Calculated properties

Calculations on the MoSiC2(11-20) surface (P3m1) (9.4 Å thick layer) with DFT-r2SCAN yield a density of states N(E) averaged over approximately E_F ± 0.2 eV of 0.345 states/eV per atom.
With DFT-PBE, we obtain for the (11-20) surface of Li2Pt (P6/mmm) (6.3 Å film) a density of states N(E) averaged over approximately E_F ± 0.2 eV of 0.274 states/eV per atom.
Calculations on monoclinic CoGe (C2/m) with DFT-PBEsol yield a density of states N(E) averaged over approximately E_F ± 0.2 eV of 0.591 states/eV per atom.
Calculations on the L10 NiAu(110) surface (6.3 Å thick layer) with DFT-PBE yield a density of states N(E) averaged over approximately E_F ± 0.2 eV of 1.417 states/eV per atom, an electron spin polarization in an energy window around E_F of -69.71 % and a largest on-site spin moment of 0.579 μB.
Calculations on the (010) surface of TiNbSi4 (Amm2) (7.0 Å film) with DFT-PBEsol yield a density of states N(E) averaged over approximately E_F ± 0.2 eV of 0.487 states/eV per atom.
With DFT-PBE, we obtain for Ti2PtAu (P4/mmm) a density of states N(E) averaged over approximately E_F ± 0.2 eV of 1.217 states/eV per atom.
With optB88-vdW, we obtain for the ordered Ta0.5Nb0.5(010) surface (Cmmm) (9.3 Å thick layer) a density of states N(E) averaged over approximately E_F ± 0.2 eV of 1.287 states/eV per atom.
With DFT-PBE, we obtain for the Cr3Si(110) surface (Fm-3m) (4.0 Å thick layer) (remark: doubtful) a density of states N(E) averaged over approximately E_F ± 0.2 eV of 0.681 states/eV per atom, an electron spin polarization in an energy window around E_F of 28.27 % and a largest on-site spin moment of 2.027 μB.
Calculations on a film with its surfaces parallel to the (110) planes of VB (≈8-Å-thick layer) with DFT-PBE yield a density of states N(E) averaged over approximately E_F ± 0.2 eV of 0.762 states/eV per atom.
Calculations on the LiFeO2(001) surface (I4_1/amd) (6.1 Å thick layer) with DFT-PBEsol yield a density of states N(E) averaged over approximately E_F ± 0.2 eV of 0.405 states/eV per atom, an electron spin polarization in an energy window around E_F of -38.61 % and a largest on-site spin moment of 3.476 μB.
With PBE+D4, we obtain for the CaN2(100) surface (I4/mmm) (10.6 Å thick layer) a density of states N(E) averaged over approximately E_F ± 0.2 eV of 0.450 states/eV per atom.
With PW91, we obtain for a film with its surfaces parallel to the (010) planes of TaW (around 9 Å thick, {110} surface in the parent cubic setting, substitutional Mo on the outermost Ta sites) a density of states N(E) averaged over approximately E_F ± 0.2 eV of 0.700 states/eV per atom.
Calculations on the pseudobrookite Fe2TiO5(001) surface (10.1 Å thick layer) with DFT-PBE (remark: not the ground state; doubtful) yield a density of states N(E) averaged over approximately E_F ± 0.2 eV of 0.294 states/eV per atom and an electron spin polarization in an energy window around E_F of -5.29 %.
Calculations on the (100) surface of LaCo2Ge2 (I4/mmm) (4.0 Å film) with DFT-r2SCAN (remark: doubtful) yield a density of states N(E) averaged over approximately E_F ± 0.2 eV of 1.091 states/eV per atom.
With RPBE, we obtain for the ZrCuSiAs(100) surface (P4/nmm) (7.3 Å thick layer) a density of states N(E) averaged over approximately E_F ± 0.2 eV of 0.523 states/eV per atom.
With DFT (LDA), we obtain for the C49-TiSi2(001) surface (5.3 Å thick layer) a density of states N(E) averaged over approximately E_F ± 0.2 eV of 0.466 states/eV per atom.
Calculations on the β-SrSi2(100) surface (I4_1/amd) (4.4 Å thick layer) with DFT-PBEsol (remark: doubtful) yield a density of states N(E) averaged over approximately E_F ± 0.2 eV of 0.618 states/eV per atom.
With DFT (LDA), we obtain for the FeB-type TiSi(001) surface (Pnma) (9.9 Å thick layer) a density of states N(E) averaged over approximately E_F ± 0.2 eV of 0.829 states/eV per atom.
With DFT (LDA), we obtain for NiSi2 (Fm-3m) a density of states N(E) averaged over approximately E_F ± 0.2 eV of 0.293 states/eV per atom and a mean carrier speed at the Fermi energy of 6.857 10⁵ m/s.
Calculations on Ag (R-3m) with revPBE yield a density of states N(E) averaged over approximately E_F ± 0.2 eV of 0.271 states/eV per atom and a mean carrier speed at the Fermi energy of 13.16 10⁵ m/s.
Calculations on the NiCu2(010) surface (Immm) (8.8 Å thick layer) with DFT-PBEsol (remark: doubtful) yield a density of states N(E) averaged over approximately E_F ± 0.2 eV of 0.767 states/eV per atom.
With DFT-PBE, we obtain for Ag2CuSn (Pmn2_1) a density of states N(E) averaged over approximately E_F ± 0.2 eV of 0.255 states/eV per atom.
Calculations on the NiBiP(100) surface (Pca2_1) (9.0 Å thick layer) with DFT-PBEsol yield a density of states N(E) averaged over approximately E_F ± 0.2 eV of 0.447 states/eV per atom.
Calculations on the Ta2VC3(010) surface (Immm) (4.4 Å thick layer) with DFT-PBEsol (remark: doubtful) yield a density of states N(E) averaged over approximately E_F ± 0.2 eV of 0.424 states/eV per atom.
Calculations on the (001) surface of Fe (Fm-3m) (3.4 Å film) with vdW-DF-cx yield a density of states N(E) averaged over approximately E_F ± 0.2 eV of 0.844 states/eV per atom, an electron spin polarization in an energy window around E_F of -38.76 % and a largest on-site spin moment of 2.686 μB.
With DFT-PBE, we obtain for In (I4/mmm) a density of states N(E) averaged over approximately E_F ± 0.2 eV of 0.463 states/eV per atom and a mean carrier speed at the Fermi energy of 14.38 10⁵ m/s.
With DFT (LDA), we obtain for Ta2Si (I4/mcm) a density of states N(E) averaged over approximately E_F ± 0.2 eV of 0.576 states/eV per atom.
With RPBE, we obtain for the (101) surface of NiIn2 (I4/mcm) (10.5 Å film) (remark: doubtful) a density of states N(E) averaged over approximately E_F ± 0.2 eV of 0.604 states/eV per atom.
With DFT-PBE, we obtain for a film with its surfaces parallel to the (110) planes of AlCu (approx. thickness 8 Å, Ir instead of the outermost Al) a density of states N(E) averaged over approximately E_F ± 0.2 eV of 0.494 states/eV per atom.
Calculations on a (11-20) film of CoPt (about 8 Å thick ({110} on the underlying cubic axes), with Ir for the outermost Co) with DFT-r2SCAN yield a density of states N(E) averaged over approximately E_F ± 0.2 eV of 0.908 states/eV per atom, an electron spin polarization in an energy window around E_F of -32.95 % and a largest on-site spin moment of 2.127 μB.
With DFT-r2SCAN, we obtain for the (100) surface of CuSe2 (Pnnm) (10.1 Å film) a density of states N(E) averaged over approximately E_F ± 0.2 eV of 0.608 states/eV per atom.
With rev-vdW-DF2, we obtain for the (10-10) surface of ScAgGe (P-62m) (15.7 Å film) a density of states N(E) averaged over approximately E_F ± 0.2 eV of 0.406 states/eV per atom.